Calculated properties

amorphous phase of InGaZnO4 (270 K/ps quench), O atom (neighbours Zn at 1.97 Å (which has 4 O), Zn at 1.97 Å (4 O), Zn at 2.05 Å (4 O), In at 2.20 Å (6 O)), defect-free, quenched sample 4, 1 eV broadening, energy scale calibrated to ZnO's measured peak by LAK with a full core hole on r2SCAN geometries (remark: such values missed their lab check; a learned potential made the glass) => O K-edge absorption threshold (taken at a cross-section of 0.25 Mb) 531.89 eV, center of mass of the O K-edge XAS spectrum between 528 and 548 eV 538.45 eV, O K-edge NEXAFS peak position (1st of 3) 534.5 eV, E_peak (O K-edge XAS, 2nd of 3 peaks) 537.0 eV, O K-edge photoabsorption peak location (no. 3 of 3) 546.4 eV
amorphous 5:1:3 indium-gallium-zinc oxide, O atom (neighbours In at 2.06 Å (which has 6 O), In at 2.07 Å (5 O), In at 2.08 Å (5 O)), defect-free, quenched sample 3, 1 eV broadening, energy scale calibrated to ZnO's measured peak by LAK with a full core hole on r2SCAN geometries (remark: such values missed their lab check; a learned potential made the glass) => O K-edge absorption threshold (taken at a cross-section of 0.25 Mb) 531.57 eV, center of mass of the O K-edge XAS spectrum between 528 and 548 eV 538.12 eV, O K-edge NEXAFS peak position (1st of 4) 533.2 eV, E_peak (O K-edge XAS, 2nd of 4 peaks) 535.3 eV, O K-edge photoabsorption peak location (no. 3 of 4) 537.0 eV, O K-edge XANES peak energy (peak 4 of 4) 539.8 eV
amorphous 2:1:2 indium-gallium-zinc oxide, O atom (neighbours Zn at 1.98 Å (which has 4 O), In at 2.04 Å (4 O), In at 2.16 Å (5 O), Zn at 2.17 Å (5 O)), defect-free, quenched sample 1, rearranged to a lower form, 1 eV broadening, energy scale calibrated to ZnO's measured peak by r2SCAN with a full core hole (remark: such values missed their lab check; a learned potential made the glass) => O K-edge absorption threshold (taken at a cross-section of 0.25 Mb) 531.55 eV, center of mass of the O K-edge XAS spectrum between 528 and 548 eV 538.49 eV, O K-edge NEXAFS peak position (1st of 3) 533.2 eV, E_peak (O K-edge XAS, 2nd of 3 peaks) 535.6 eV, O K-edge photoabsorption peak location (no. 3 of 3) 539.2 eV
amorphous 3:1:2 indium-gallium-zinc oxide, O atom (neighbours Zn at 1.94 Å (which has 3 O), Zn at 1.97 Å (4 O), Zn at 1.99 Å (4 O), Zn at 2.00 Å (4 O); 3.18 Å from the defect) at an O vacancy (charge 0; the missing O was bonded to 1 In, 1 Ga and 2 Zn; nearest metals Ga at 1.8 Å, Zn at 1.9 Å, Zn at 2.4 Å, In at 2.5 Å and In at 3.4 Å), 1 eV broadening, energy scale calibrated to ZnO's measured peak by r2SCAN with half a core hole (remark: such values missed their lab check; a learned potential made the glass) => O K-edge absorption threshold (taken at a cross-section of 0.25 Mb) 531.64 eV, center of mass of the O K-edge XAS spectrum between 528 and 548 eV 538.71 eV, O K-edge NEXAFS peak position (1st of 2) 536.8 eV, E_peak (O K-edge XAS, 2nd of 2 peaks) 541.2 eV
amorphous 1:1:2 indium-gallium-zinc oxide, O atom (neighbours Ga at 1.86 Å (which has 4 O), Zn at 1.91 Å (4 O), In at 2.13 Å (3 O); 3.41 Å from the defect) at an O vacancy (charge 0; the missing O was bonded to 1 In, 1 Ga and 2 Zn; nearest metals In at 1.5 Å, Zn at 2.2 Å, Zn at 2.3 Å, Ga at 2.7 Å and Zn at 3.5 Å), 1 eV broadening, energy scale calibrated to ZnO's measured peak by r2SCAN with half a core hole (remark: such values missed their lab check; a learned potential made the glass) => O K-edge absorption threshold (taken at a cross-section of 0.25 Mb) 531.95 eV, center of mass of the O K-edge XAS spectrum between 528 and 548 eV 538.71 eV, O K-edge NEXAFS peak position (1st of 3) 537.5 eV, E_peak (O K-edge XAS, 2nd of 3 peaks) 542.0 eV, O K-edge photoabsorption peak location (no. 3 of 3) 545.6 eV
amorphous In-Ga oxide (In:Ga = 3:1), O atom (neighbours Ga at 1.92 Å (which has 5 O), In at 2.08 Å (5 O), In at 2.11 Å (5 O)), defect-free, quenched sample 1, 1 eV broadening, energy scale calibrated to ZnO's measured peak by r2SCAN with half a core hole (remark: such values missed their lab check; a learned potential made the glass) => O K-edge absorption threshold (taken at a cross-section of 0.25 Mb) 531.50 eV, center of mass of the O K-edge XAS spectrum between 528 and 548 eV 538.53 eV, O K-edge NEXAFS peak position (1st of 4) 533.0 eV, E_peak (O K-edge XAS, 2nd of 4 peaks) 534.6 eV, O K-edge photoabsorption peak location (no. 3 of 4) 538.4 eV, O K-edge XANES peak energy (peak 4 of 4) 540.3 eV
amorphous 2:1:1 indium-gallium-zinc oxide, O atom (neighbours Zn at 1.98 Å (which has 5 O), In at 2.02 Å (5 O), In at 2.15 Å (6 O); 3.02 Å from the defect) at an O vacancy (charge 0; the missing O was bonded to 2 In and 1 Ga; nearest metals Ga at 1.6 Å, In at 1.9 Å, In at 2.6 Å, Zn at 2.7 Å and Zn at 2.9 Å), 1 eV broadening, energy scale calibrated to ZnO's measured peak by LAK with a full core hole on r2SCAN geometries (remark: such values missed their lab check; a learned potential made the glass) => O K-edge absorption threshold (taken at a cross-section of 0.25 Mb) 530.45 eV, center of mass of the O K-edge XAS spectrum between 528 and 548 eV 538.60 eV, O K-edge NEXAFS peak position (1st of 4) 531.6 eV, E_peak (O K-edge XAS, 2nd of 4 peaks) 533.3 eV, O K-edge photoabsorption peak location (no. 3 of 4) 537.6 eV, O K-edge XANES peak energy (peak 4 of 4) 541.3 eV
a-InGaO (In:Ga = 1:1), O atom (neighbours Ga at 1.86 Å (which has 5 O), In at 2.05 Å (5 O), In at 2.24 Å (6 O)), defect-free, quenched sample 3, 1 eV broadening, energy scale calibrated to ZnO's measured peak by LAK with a full core hole on r2SCAN geometries (remark: such values missed their lab check; a learned potential made the glass) => O K-edge absorption threshold (taken at a cross-section of 0.25 Mb) 531.24 eV, center of mass of the O K-edge XAS spectrum between 528 and 548 eV 538.83 eV, O K-edge NEXAFS peak position (1st of 4) 532.4 eV, E_peak (O K-edge XAS, 2nd of 4 peaks) 534.1 eV, O K-edge photoabsorption peak location (no. 3 of 4) 539.9 eV, O K-edge XANES peak energy (peak 4 of 4) 546.4 eV
amorphous 1:3:6 indium-gallium-zinc oxide, random O atom, defect-free by r2SCAN with half a core hole (remark: such values missed their lab check; a learned potential made the glass) => O K-edge absorption onset averaged over the 5 sites bonded to 1 Ga and 3 Zn (0.25 Mb threshold, 1 eV broadening, calibrated to the measured ZnO peak) 532.54 eV, mean O K-edge absorption onset over the 6 sites bonded to 1 In, 1 Ga and 2 Zn (cross-section threshold 0.25 Mb, 1 eV broadening, calibrated to the measured ZnO peak) 532.06 eV, O K-edge absorption onset averaged over the 3 sites bonded to 1 In and 3 Zn (0.25 Mb threshold, 1 eV broadening, calibrated to the measured ZnO peak) 531.81 eV, site-averaged O K-edge XANES centroid (32 sites, range 528–548 eV, broadening 1 eV, aligned to the experimental ZnO peak) 538.94 eV, spectral centre of mass of the O K-edge absorption (528 to 548 eV, 1 eV smearing, calibrated using the measured peak of ZnO, minimum among 32 sites) 538.37 eV, center of gravity of the O K-edge absorption spectrum between 528 and 548 eV (broadened by 1 eV, calibrated against the measured peak of ZnO, highest of 32 sites) 539.20 eV
In2O3 in the amorphous state, O atom (neighbours In at 2.12 Å (which has 4 O), In at 2.14 Å (5 O), In at 2.17 Å (6 O)), defect-free, quenched sample 3, 1 eV broadening, energy scale calibrated to ZnO's measured peak by r2SCAN with a full core hole (remark: such values missed their lab check; a learned potential made the glass) => O K-edge absorption threshold (taken at a cross-section of 0.25 Mb) 531.13 eV, center of mass of the O K-edge XAS spectrum between 528 and 548 eV 538.02 eV, O K-edge NEXAFS peak position (1st of 4) 533.1 eV, E_peak (O K-edge XAS, 2nd of 4 peaks) 535.7 eV, O K-edge photoabsorption peak location (no. 3 of 4) 538.6 eV, O K-edge XANES peak energy (peak 4 of 4) 546.4 eV